Calculations on largely disordered Lu3Nb on a-HfO2, with 7 interfacial O atoms per nm² with r2SCAN with HSE06 band edges (remark: a learned potential made the glass; doubtful) yield a hole injection barrier of 4.737 eV.
Calculations on amorphous Be0.6Ti0.4O1.4 on 4H-SiC with r2SCAN with hybrid band edges (remark: a learned potential made the glass) yield a valence band offset ΔE_v (positive if lower in Be0.6Ti0.4O1.4) of 2.292 eV.
Calculations on PtTi on amorphous Al2O3 with r2SCAN with HSE06 band edges (remark: a learned potential made the glass; doubtful) yield a hole injection barrier of 4.389 eV.
With r2SCAN with HSE06 band edges, we obtain for crystalline MoTi on amorphous Al2O3 with 2 O/nm² between them (remark: a learned potential made the glass; doubtful) a hole injection barrier of 4.101 eV.
With r2SCAN with HSE06 band edges, we obtain for Cd3Si on a-HfO2 (remark: a learned potential made the glass; doubtful) a hole injection barrier of 4.003 eV.
With r2SCAN with HSE06 band edges, we obtain for crystalline Hf3Ti on amorphous ZrO2 (remark: a learned potential made the glass; doubtful) a hole injection barrier of 4.298 eV.
With r2SCAN with HSE06 band edges, we obtain for crystalline Ti3TaN4 on amorphous HfSiO4 with 4.5 O/nm² between them (remark: a learned potential made the glass; doubtful) a hole injection barrier of 3.24 eV.
With r2SCAN with hybrid band edges, we obtain for the GaN/a-Ta0.6Mg0.4O1.9 interface (remark: a learned potential made the glass) a valence band offset ΔE_v (positive if lower in Ta0.6Mg0.4O1.9) of 1.271 eV.